First-principles data

NiBa2O4 (#139) was studied in r²SCAN, where its centroid of the occupied O p-projected density of states equals -1.81 eV.